Calculated properties

dehydrated amorphous SiO$_2$ surface exposing strained silicon atoms and bearing 1.4 free OH groups per square nanometer, intact adsorbed ZrCl4, surface coverage 0.69 nm⁻² / r2SCAN on r2SCAN+rVV10 geometries (remark: one small patch, and a learned potential made the glass; the surface is metastable, as it has a lower form; at best metastable, as a reacted form is lower) / vacuum-level shift upon adsorption (vs. the adsorbate-free surface): 0.26 eV